Calculated properties

With r2SCAN meta-GGA, we obtain for Sr7CaMg2Zn6 (Fmm2) an average distance d_avg from Ca to the 14 nearest atoms of 3.569 Å.